Formula; Space group; Method; Rhodium 4d occupation number per atom; Mean energy of the filled rhodium 4d states measured from the Fermi level [eV]; Indium 5s occupation number per atom; Mean energy of the filled indium 5s states measured from the Fermi level [eV]; Indium 5p occupation number per atom; Mean energy of the filled indium 5p states measured from the Fermi level [eV]
RhInGa2; Cmcm; r2SCAN; 8.4; -2.92; 1.1; -5.43; 1.7; -4.29